First-principles data

Na2BiSbSe4 (Imma)
functional: PBE+rVV10L
remark: doubtful: it includes the strain energy of another functional's geometry
energy of mixing from NaBiSe2 and NaSbSe2 in the Fd-3m structure: 1.059 meV/atom